First-principles data

Q: What does rev-vdW-DF2 give for W$_2$Mo$_2$SeS$_7$ (space group Cm) ((100) biaxial strain, ε = +3%)?
A: The computed smallest direct gap is 0.907 eV.

Task: estimate the PET-OMat-S (machine-learned potential) result for Mn2CuCdSb2 (space group R3m).
Answer: shear modulus (Hill average) 7.91 GPa, Young's modulus (Hill average) 22.49 GPa, elastic constant C11 61.64 GPa, elastic constant C12 42.43 GPa, elastic constant C13 41.80 GPa and elastic constant C33 55.68 GPa

Task: estimate the DFT-LDA result for ScInAlN3 (space group C2/m) (-3.6% biaxial strain in the (100) plane, other dimensions held).
Answer: mean in-plane stress, positive in tension -23.07 GPa

Q: What does LAK give for Cd$_6$SSe$_5$ (space group P3m1)?
A: The computed band gap is 1.37 eV.